DFT results

crystal; space group; case; theory; result
C49 TiSi₂; Cmcm, No. 63; -; r2SCAN; density of states within about 0.2 eV of the Fermi level 0.248 states/eV per atom
ordered Si₂.₅Ge₀.₅N₄; Pm, No. 6; +1.5% [100] uniaxial strain; PBEsol; "hole mass (harmonic mean over directions) 1.082 m_e; energy relative to the unstrained cell 2.059 meV/atom; uniaxial stress, positive in tension 4.230 GPa"
W2NiCuAl4; P4/mmm; +0.8% biaxial strain in the (001) plane; PBEsol; "density of states within about 0.2 eV of the Fermi level 0.747 states/eV per atom; energy relative to the unstrained cell 0.866 meV/atom; mean in-plane stress, positive in tension 1.623 GPa"
ErNi₄Ag; F-43m, No. 216; -; MACE-MPA-0 (machine-learned potential); volume 14.0 Å³ per atom
SrCaTi₂O₆; I-42m, No. 121; (001) in-plane biaxial strain of -1.2%; HSE06; calculated band gap 3.70 eV
InGa₂Al₂As₅; Cm, No. 8; (001) in-plane biaxial strain of +1%; r2SCAN+D3(BJ); mean electron effective mass 0.08 electron masses
IrCoAl₂; P4/mmm, No. 123; -; r2SCAN; net magnetic moment 0.10 μB per atom
ScBiO₄; I-4, No. 82; -; SevenNet-l3i5+D3(BJ) (machine-learned potential); lowest optical phonon at the zone centre (negative if imaginary) 89.26 cm⁻¹